r²SCAN+DMFT at 600 K with J = 0.57 eV and a fixed double counting run on Ti4Fe3Zn5 [P-6m2, hexagonal], j: 0.57, double counting: fixed, bands: r2scan, kelvin: 600 finished: magnetic ions' share of the states at the poorer edge of the gap by DMFT, taken as 0 if there is no gap or a wide band sets it = 0.00 %